First-principles data

According to r²SCAN+rVV10, In4GaAsPSb3 [Cm, no. 8] (remark: doubtful: it includes the strain energy of another functional's geometry) has a mixing enthalpy with respect to Cm In4GaAs2Sb3 and Cm In4GaP2Sb3 of -0.012 meV per atom.